Simulation summary

hafnium oxide HfO$_2$ (space group Pca2$_1$, no. 29), (100) surface plane, thickness t = 5.2 Å by r²SCAN -> electron affinity χ 3.19 eV; vs experiment: HfO2 (phase not stated): electron affinity = 2.7 eV
SrFI (space group P4/nmm, no. 129), 2D sheet, 2-layer-thick film by HSE06 -> electron affinity χ 1.83 eV
orthorhombic BaI$_2$(001) surface, thickness t = 10.8 Å by rSCAN -> electron affinity χ 2.49 eV
Si-I(001) surface, 5.5 Å thick hydrogen-passivated film by optB86b-vdW -> electron affinity χ 3.48 eV
SnBiSbTe$_4$ (space group R3m, no. 160), 2D sheet, 1 layer thick by rev-vdW-DF2 -> electron affinity χ 4.51 eV
SnPtS$_2$Se$_2$ (space group Pm, no. 6), 2D sheet, 1 layer thick by HSE06 (remark: doubtful) -> electron affinity χ 4.77 eV
α-PtO2 (space group P-3m1), sheet, 5 layers by LDA -> electron affinity χ 5.98 eV
ordered SnPtS$_{3.5}$Se$_{0.5}$ (space group Cm, no. 8), 2D sheet, 2-layer-thick film by r2SCAN+D3(BJ) (remark: doubtful) -> electron affinity χ 5.05 eV
In2PSb (space group R3m), (11-20) surface, 4.4 Å film by PBEsol -> electron affinity χ 3.65 eV
3R-MoSe$_2$ (space group R3m, no. 160), 2D sheet, 3-layer-thick film by HSE06 (remark: doubtful) -> electron affinity χ 3.96 eV
ordered BiSbS$_{1.5}$Te$_{1.5}$, substitutional Ti impurity at the Sb site (Ti$_\text{Sb}$) (6-fold site) in a sheet, 1 in every 4 substituted by r²SCAN (remark: doubtful) -> electron affinity χ 4.84 eV
In$_3$NPAs(11$\bar{2}$0) surface (space group P3m1, no. 156), thickness t = 8.0 Å by PBE -> electron affinity χ 4.48 eV
aluminum tantalum oxide AlTaO$_4$ (space group Pbcn, no. 60), (010) surface plane, thickness t = 11.3 Å by r²SCAN -> electron affinity χ 3.48 eV
Zr2Ti2S5Se3, sheet by HSE06 -> electron affinity χ 5.37 eV
β-HgS(110) surface (space group F$\bar{4}$3m, no. 216), thickness t = 12.5 Å by PBEsol -> electron affinity χ 5.10 eV
cuprite (Cu$_2$O), (111) surface plane, thickness t = 4.9 Å by LDA -> electron affinity χ 4.79 eV; vs experiment: Cu2O (Pn-3m): electron affinity = 3.1 eV (approximate value)
potassium platinum carbide K$_2$PtC$_2$ (space group P$\bar{3}$m1, no. 164), (11$\bar{2}$0) surface plane, thickness t = 7.6 Å by vdW-DF-C09 -> electron affinity χ 2.02 eV
Rb3Bi (space group P63/mmc), (0001) surface, 17.4 Å film by PBE -> electron affinity χ 2.16 eV
rhombohedral MoS$_2$, 2D sheet, 1 layer thick by HSE06@PBE -> electron affinity χ 3.87 eV; vs experiment: MoS2 (P63/mmc): electron affinity = 4 eV
WS2, sheet by PBE -> electron affinity χ 3.90 eV
BiSbSeTe2 (space group R3m), sheet, 1 layer by PBE+D3(BJ) (remark: doubtful) -> electron affinity χ 4.31 eV
Mg$_6$S$_3$Te$_2$Se(10$\bar{1}$0) surface (space group P31m, no. 157), thickness t = 19.2 Å by HSE06@PBE -> electron affinity χ 3.25 eV
lithium copper sulfide LiCuS (space group P6$_3$/mmc, no. 194), (11$\bar{2}$0) surface plane, thickness t = 3.9 Å by r2SCAN+D3(BJ) -> electron affinity χ 1.50 eV
indium gallium aluminum arsenide InGaAlAs$_3$ (space group P3m1, no. 156), (11$\bar{2}$0) surface plane, thickness t = 6.2 Å by revPBE -> electron affinity χ 4.35 eV